Simulation summary

Formula	Symmetry	System	Functional	Mean ε_trans [%]
In3Ga2N4As	R3m	uniaxial strain ε = +2.25% along [0001]	r²SCAN	-0.520
In5AlP4Sb2	P3m1	+0.75% uniaxial strain along [1-100]	r²SCAN	-0.239